Within PET-OMat-S (machine-learned potential), ZrGeSi2O8 (C2/m) (under 2 GPa pressure) is found to have a volume of 9.6 Å³ per atom.
Within MACE-MPA-0 (machine-learned potential), Cd2SSe (P4/mmm) (uniaxial [001] strain of +0.8%) is found to have a volume of 22.4 Å³ per atom.